Nb5AlC2 (P-6m2) / HSE12s / near-Fermi-level density of states (DOS, window half-width ≈ 0.2 eV) 0.498 states/eV per atom
Y6NbO12 (R-3, no. 148) / r2SCAN / mean atomic volume 13.5 Å³ per atom
La4Y2SnSiC2 (I4/mmm) / r2SCAN / density 5.721 g/cm^3 / average distance from each atom to its closest neighbor 2.728 Å / a-axis length 7.320 Å / unit cell dimension c 9.797 Å / mean interatomic distance between yttrium and its 2 nearest neighbouring atoms 2.449 Å / mean interatomic distance between lanthanum and its 2 nearest neighbouring atoms 2.588 Å
Pb4SeTe3 (P4/mmm, no. 123) / r2SCAN / mean atomic volume 33.6 Å³ per atom
Cd3HgSTe3 (P3m1, no. 156) / PBEsol+SOC (remark: doubtful: it includes the strain energy of another functional's geometry) / formation energy -0.34 eV atom⁻¹
In2AlGaSe6 (P1, no. 1) / PBEsol / me* 0.13 m₀
CaV2O4 (Fd-3m, no. 227) / PBEsol / formation energy -2.47 eV atom⁻¹
hexagonal close-packed Ru, -3% [11-20] uniaxial strain / PET-OMAD-S (machine-learned potential) (remark: without LO-TO splitting) / maximum zone-center phonon frequency (no LO-TO splitting) 242 cm-1
Hf3Cu2 (I4/mmm, no. 139), external pressure of 4 GPa / AM05 / near-Fermi-level density of states (DOS, window half-width ≈ 0.2 eV) 0.741 states/eV per atom
hexagonal MnCoGe (P63/mmc) / BEEF-vdW (remark: without LO-TO splitting) / maximum zone-center phonon frequency (no LO-TO splitting) 293 cm-1
Ta2Al3Co3 (C222, no. 21) / LDA / near-Fermi-level density of states (DOS, window half-width ≈ 0.4 eV) 1.014 states/eV per atom / highest spin magnetic moment among all atomic sites 0.000 μB
ZnHg4Se4Te (I-4m2, no. 119) / MACE-MPA-0 (machine-learned potential) / Voigt–Reuss–Hill shear modulus 14.41 GPa / Young's modulus E in the Hill approximation 38.70 GPa / c11 64.61 GPa / c12 21.88 GPa / c13 36.33 GPa / c33 51.35 GPa
BaCa (P63/mmc, no. 194), fixed BaSr cell / PBEsol / near-Fermi-level density of states (DOS, window half-width ≈ 0.2 eV) 1.397 states/eV per atom / mean Fermi velocity ⟨vF⟩ 2.305 10⁵ m/s / Drude plasma energy ħω_p averaged over directions 2.163 eV / unscreened plasma energy in the basal plane 2.162 eV / ħω_p,c 2.164 eV / orientation-averaged ρλ product 31.44 10⁻¹⁶ Ω m²
Lu2C3N6 (R-3c), on the lattice of Sc2C3N6 / HSE06 / average distance from each atom to its closest neighbor 1.392 Å / avg. NN distance at the Lu site (6 neighbors) 2.238 Å
TlAsF4 (C2, no. 5) / SevenNet-l3i5 (machine-learned potential) / Voigt–Reuss–Hill shear modulus 5.14 GPa / Young's modulus E in the Hill approximation 12.93 GPa / VRH Poisson's ratio 0.257 / aggregate compressional wave velocity VP 1.832 km s⁻¹ / isotropic aggregate VS 1.048 km s⁻¹ / Debye temperature ΘD from the average sound velocity 125.7 K
Sb2S3 (Pmn21, no. 31) / PET-MAD-S 1.6+D3(BJ) (machine-learned potential) (remark: without LO-TO splitting) / maximum zone-center phonon frequency (no LO-TO splitting) 334 cm-1
Li2Lu2STe3 (C2, no. 5) / optB88-vdW / me* 0.78 m₀
TaW3B4 (Pmm2, no. 25) / LAK / calculated bandgap energy 0.00 eV
Fe3PtCo2 (Cmmm, no. 65) / MACE-MPA-0 (machine-learned potential) (remark: doubtful: it relaxed to a cell whose proportions differ from the given one's by over 8%) / mean atomic volume 12.5 Å³ per atom
Zr2Ti2GeSi (P4mm, no. 99), under biaxial strain of -1% in the (001) plane / LAK / calculated bandgap energy 0.00 eV
Sc2HfPt3 (Immm, no. 71) / HSE06 / formation energy -1.35 eV atom⁻¹
BeZn4Se3Te2 (Imm2, no. 44), -1% [010] uniaxial strain / PET-OMat-S (machine-learned potential) / strain energy 0.567 meV/atom / uniaxial stress (tension positive) -0.754 GPa
CdY2Ag (P4/mmm, no. 123), under biaxial strain of -2.4% in the (001) plane / r2SCAN / lowest optical-branch frequency at the BZ center (negative for an imaginary mode) 86.36 cm-1
CsVS2 (C2/c, no. 15), fixed CsVSe2 cell / PBEsol / calculated bandgap energy 0.00 eV
Al2S3 (C2/m, no. 12) / LDA / mean atomic volume 18.2 Å³ per atom
HgSb2Se2Cl2 (C2/m, no. 12) / r2SCAN+D3(BJ) (remark: doubtful) / reciprocal of the direction-averaged inverse hole effective mass 2.390 m₀
Sc3In2AgSe8 (R3m, no. 160) / MACE-MPA-0 (machine-learned potential) / c44 11.50 GPa / VRH Poisson's ratio 0.369 / aggregate compressional wave velocity VP 3.771 km s⁻¹ / isotropic aggregate VS 1.718 km s⁻¹ / Debye temperature ΘD from the average sound velocity 193.8 K
CsCuSe (Cmcm, no. 63), -2.4% [100] uniaxial strain / LDA / mean atomic volume 33.2 Å³ per atom
D03 Cu3Al / r2SCAN / bulk modulus K 150 GPa
Ca2AuN (R3m, no. 160) / r2SCAN / a-axis length 3.630 Å / unit cell dimension c 21.26 Å / density 5.976 g/cm^3 / average distance from each atom to its closest neighbor 2.602 Å
SrCaHg4 (Cm, no. 8) / PET-OMAD-S (machine-learned potential) / highest Gamma-point phonon wavenumber of the calculated cell 160.2 cm-1 / E_mix (ref. CaHg2 and SrHg2, both Imma) 5.154 meV/atom
HfTi2V6Mn3 (Immm, no. 71), under biaxial strain of -3.6% in the (001) plane / PET-OMat-S (machine-learned potential) (remark: without LO-TO splitting) / maximum zone-center phonon frequency (no LO-TO splitting) 315 cm-1